Simulation summary

Calculations on F transport along the symmetric Σ13 (510)[001] tilt grain boundary in bcc W with r2SCAN meta-GGA (remark: this method missed its lab check) yield an energy of F in the substitutional position above its ground-state configuration there of 0.15 eV and an energy of F in the interstitial position above its ground-state configuration there of 0.00 eV.